methylated a-SiO₂ slab modeling SiOCH, bearing 2.8 Si-CH₃ groups and 1.4 OH groups per nm², PCl3 adsorbed, 1.45 nm² supercell by transition-state theory on optB88-vdW//r2SCAN+rVV10 (remark: not checked against measurements; one patch of a glass that a learned potential made; the slab may have a lower form) → molecular desorption activation energy from the local Arrhenius slope at 250 °C 0.59 eV, common logarithm of k_des in s⁻¹ for the molecularly adsorbed species leaving intact at 150 °C 9.0, common logarithm of k_des in s⁻¹ for the molecularly adsorbed species leaving intact at 250 °C 10.4, common logarithm of k_des in s⁻¹ for the molecularly adsorbed species leaving intact at 350 °C 11.3, common logarithm of k_des in s⁻¹ for the molecularly adsorbed species leaving intact at 450 °C 11.9
amorphous Si₃N₄ with 4.3×10¹⁴ cm⁻² NH₂ and 4.3×10¹⁴ cm⁻² NH, bis(dimethylamino)dimethylsilane adsorbed, 1.16 nm² supercell by transition-state theory on HSE06-D3(BJ)//r2SCAN+rVV10 (remark: not checked against measurements; one patch of a glass that a learned potential made; the slab has a lower form) → molecular desorption activation energy from the local Arrhenius slope at 250 °C 0.70 eV, common logarithm of k_des in s⁻¹ for the molecularly adsorbed species leaving intact at 150 °C 9.9, common logarithm of k_des in s⁻¹ for the molecularly adsorbed species leaving intact at 250 °C 11.5, common logarithm of k_des in s⁻¹ for the molecularly adsorbed species leaving intact at 350 °C 12.5
clean ruthenium (0001) surface, bis(ethylcyclopentadienyl)ruthenium adsorbed on a full inhibitor layer of acetylacetone (enol) (bound by Hacac → C5H7O2* + ½ H2; 2.5 per nm²), 1.57 nm² supercell by transition-state theory on r2SCAN+rVV10 (remark: not checked against measurements; with estimated vibrations) → molecular desorption activation energy from the local Arrhenius slope at 250 °C 0.83 eV, log10 of the pre-exponential for desorption of the adsorbed molecule without reaction, in s⁻¹, at 250 °C 18.2, common logarithm of k_des in s⁻¹ for the molecularly adsorbed species leaving intact at 150 °C 8.3, common logarithm of k_des in s⁻¹ for the molecularly adsorbed species leaving intact at 250 °C 10.2, common logarithm of k_des in s⁻¹ for the molecularly adsorbed species leaving intact at 350 °C 11.5
clean tungsten (110) surface, WOCl4 adsorbed on a full inhibitor layer of butanethiol (bound by BuSH → C4H9* + S* + ½ H2; 2.7 per nm²), less one molecule per cell,, 1.48 nm² supercell by transition-state theory on optB88-vdW//r2SCAN+rVV10 (remark: not checked against measurements; with estimated vibrations) → molecular desorption activation energy from the local Arrhenius slope at 400 °C 3.44 eV, common logarithm of k_des in s⁻¹ for the molecularly adsorbed species leaving intact at 250 °C -15.4, common logarithm of k_des in s⁻¹ for the molecularly adsorbed species leaving intact at 400 °C -8.0, common logarithm of k_des in s⁻¹ for the molecularly adsorbed species leaving intact at 550 °C -3.3
OH-terminated amorphous HfO₂ (6.7 OH nm⁻²), GeH4 adsorbed, 1.19 nm² supercell by transition-state theory on rev-vdW-DF2//r2SCAN+rVV10 (remark: not checked against measurements; one patch of a glass that a learned potential made) → molecular desorption activation energy from the local Arrhenius slope at 250 °C 0.20 eV, common logarithm of k_des in s⁻¹ for the molecularly adsorbed species leaving intact at 150 °C 11.5, common logarithm of k_des in s⁻¹ for the molecularly adsorbed species leaving intact at 250 °C 12.0, common logarithm of k_des in s⁻¹ for the molecularly adsorbed species leaving intact at 350 °C 12.3, common logarithm of k_des in s⁻¹ for the molecularly adsorbed species leaving intact at 450 °C 12.5